HSE06 run on tin zirconium oxide (SnZrO₃) [Amm2, no. 38], +1% biaxial strain in the (010) plane, other dimensions held finished: average nearest-neighbor distance = 2.049 angstrom, smallest first-neighbour distance of oxygen = 2.004 angstrom, longest O–neighbour distance in the first coordination sphere = 2.280 angstrom
r2SCAN run on VMoPd8 [P4/m], on the lattice of VMoNi8 finished: average nearest-neighbor distance = 2.476 angstrom, average nearest-neighbor distance at the 12-coordinate Pd site = 2.502 angstrom